compound & system & method & remark & result \\
\hline
Wulff shape of non-polar orthorhombic (Pbcn) Hf0.5Zr0.5O2 & bare, built from the faces (001), (010), (011), (100), (101), (110), (111) & r2SCAN+rVV10 & not checked against measurements & area share of the (110) faces 12 %; area share of the (111) faces 58 %; area share of the (010) faces 13 %; area share of the (100) faces 0.0 %; area share of the (001) faces 6 %; area share of the (011) faces 3 % \\
the Wulff shape of non-polar orthorhombic (Pbcn) HfO2 & with water at a chemical potential of -1.0 eV from a free molecule's energy at 0 K, built from the faces (001), (010), (011), (100), (101), (110), (111) & r2SCAN+rVV10 & not checked against measurements & area share of the (110) faces 41 %; area share of the (111) faces 33 %; area share of the (100) faces 4 %; area share of the (001) faces 17 %; area share of the (010) faces 0.0 %; area share of the (011) faces 0.0 % \\